monoclinic Ba$_2$GeSbAs (space group P2$_1$/m) by r2SCAN+rVV10 -> elastic constant C$_{44}$ 15.5 GPa, elastic constant C$_{55}$ 3.6 GPa, elastic constant C$_{66}$ 10.5 GPa, elastic constant C$_{15}$ -2.5 GPa, elastic constant C$_{25}$ 1.4 GPa, elastic constant C$_{35}$ 4.4 GPa
MgZn2MnO4 (space group I-42m) by r2SCAN+U -> shear modulus G 38.4 GPa, Young's modulus 105 GPa, Poisson's ratio (μ) 0.37, D$_{calc}$ 4.67 g cm⁻³, bulk modulus (K) 135 GPa, universal anisotropy index (5G_V/G$_R$ + K$_V$/K$_R$ − 6) 1.9
Sr3Zn3Bi (space group P63/m) by r2SCAN -> bulk resistivity times mean free path along the axis where the product is largest 553 ×10⁻¹⁶ Ω m²
orthorhombic SnInMg$_2$La (space group Cmcm) by r2SCAN -> absorption cross section per unit volume of a small sphere in water from 400 to 700 nm 14 μm²/μm³, absorption cross section per unit volume of a small sphere in water from 700 to 1350 nm 3.5 μm²/μm³
SrMgPdSn2 (space group P4/nmm) by r2SCAN -> Re ε$_r$ at 633 nm wavelength 1.7, ε″(633 nm) 11
KTlFe2Cl8 (space group C2/m) by r2SCAN+U+rVV10 -> electron effective mass m$_n$* (density of states) 19 m_e, 300 K effective density of conduction-band states N$_C$ 2.1e+21 cm^-3, energy of the next same-spin conduction band above the lowest conduction band 0.00 eV, hole effective mass m$_h$* 5.7 m_e, density-of-states mass m$_d$* for holes 5.3 m_e, effective density of states in the valence band at 300 K 3e+20 cm^-3
Cu2CdB2O6 (space group P21/c) by r2SCAN -> net magnetization 0.00 μB per atom
C17H14N4OS (space group P-1) by r2SCAN+rVV10 -> ΔE$_f$ -0.02 eV/atom